{"formula": "Ta3Fe3Ni3AlGa2", "sg": "Imm2", "xc": "optB86b-vdW", "remark": "doubtful: it includes the strain energy of another functional's geometry", "alloy formation enthalpy from the F-43m parent compounds TaFeNiAl and TaFeNiGa [meV/atom]": -0.465}